## CeRuPO (P4/nmm)
MACE-MPA-0 (machine-learned potential) results
cell volume per atom: 16 Å3/atom